Computed values

When the ligand transfer F* + BCl3 → Cl* + BFCl2, which hands Cl to a top Al atom (originally bonded to 6 F) on six-coordinate site of α-AlF3(01-12) (surface area of 1.92 nm² per cell) is calculated with rev-vdW-DF2//r2SCAN+rVV10 (remark: not checked against measurements), the energy of the most stable bound configuration located relative to reactants at infinite separation is -1.14 eV and the ΔE from the most strongly bound state found to the isolated products is 0.94 eV.